First-principles data

When RbInPo (Cmcm) is calculated with PET-MAD-S 1.6 (machine-learned potential) (remark: without LO-TO splitting), the top zone-centre optical mode is 160 cm^-1.